Calculated properties

Cmcm FeAl6(100) on R3m MoS2(0001), fit 2 / r2SCAN+rVV10 with HSE06 band edges (remark: this method failed a lab check: a barrier's change between two metals on one substrate) / n-type SBH: 0.353 eV / p-type SBH: 1.06 eV